tetragonal ordered ZnS₀.₅Se₀.₅ (space group P4̄m2), Bi_Se center, (001)-oriented, in-plane biaxial strain of -0.8%, 1 of 8 sites doped by GGA-PBEsol → lattice constant a 3.857 Å, lattice constant c 5.655 Å, mean distance from the doped site to its 4 nearest neighbours 2.599 Å, change in volume per atom 1.886 %
Cd2HgS2Te (space group P3m1), Cl substituting for S (next to 3 Cd and 1 Hg), 1 in 8 by r²SCAN → lattice constant a 4.362 Å, lattice constant c 10.78 Å, mean distance from the doped site to its 4 nearest neighbours 2.961 Å, change in volume per atom 3.270 %
trigonal C₃NbTaTi (space group P3m1), P_C center (next to 3 Ta and 3 Ti), 3.7% P-doped by GGA-PBEsol → lattice constant a 3.130 Å, lattice constant c 7.655 Å, mean distance from the doped site to its 6 nearest neighbours 2.367 Å, change in volume per atom 1.653 %
AlI₂Pd₅, Br_I center in a sheet, on 1 of 8 sublattice sites by GGA-PBEsol → lattice constant a 4.013 Å, height between the outermost atoms 7.167 Å, mean distance from the doped site to its 4 nearest neighbours 2.628 Å, change in area per atom -0.640 %
monoclinic Al₄As₃Ga₂Sb₃ (space group Pm) by GGA-PBEsol → lattice constant a 7.226 Å, lattice constant b 4.180 Å, lattice constant c 10.25 Å, density 4.494 g/cm³, mean distance to the nearest neighbour 2.519 Å, β of the conventional cell 90.05 °
S₂Se₃Sn₃Te, two-dimensional (2D) nanosheet by GGA-PBE → lattice constant a 3.863 Å, lattice constant b 20.00 Å, mean distance to the nearest neighbour 2.689 Å, height between the outermost atoms 3.528 Å, mean distance from Sn to its 6 nearest neighbours 2.736 Å
orthorhombic ordered NiGe₀.₅Si₀.₅ (space group Pmm2) by GGA-PBE → lattice constant a 3.205 Å, lattice constant b 3.266 Å, lattice constant c 4.802 Å, density 7.206 g/cm³, mean distance to the nearest neighbour 2.368 Å, shortest distance between two atoms 2.336 Å
orthorhombic As₂GaIn₂P (space group Imm2) by GGA-PBEsol → lattice constant a 4.138 Å, lattice constant b 4.157 Å, lattice constant c 17.68 Å, density 5.243 g/cm³, mean distance to the nearest neighbour 2.515 Å, shortest distance between two atoms 2.423 Å
hexagonal As₂CCa₂Y₂ (space group P6̄m2), P_C center, on 1 of 4 sublattice sites by r²SCAN → lattice constant a 4.252 Å, lattice constant c 12.02 Å, mean distance from the doped site to its 5 nearest neighbours 2.721 Å, change in volume per atom 3.756 %
Sc2Ge2Te5 (space group P-3m1) by rev-vdW-DF2 → lattice constant a 4.170 Å, lattice constant c 17.07 Å
tetragonal AuF₄Na (space group I4/mcm) by r²SCAN → lattice constant a 5.585 Å, lattice constant c 10.43 Å; vs experiment: a = 5.64, c = 10.49 Å (KBrF4 type, X-ray powder diffraction)
orthorhombic ordered Mg₀.₅Zn₀.₅O (space group Pmc2₁) by GGA-PBEsol → lattice constant a 3.273 Å, lattice constant b 5.613 Å, lattice constant c 5.163 Å, density 4.261 g/cm³, mean distance to the nearest neighbour 1.968 Å, shortest distance between two atoms 1.962 Å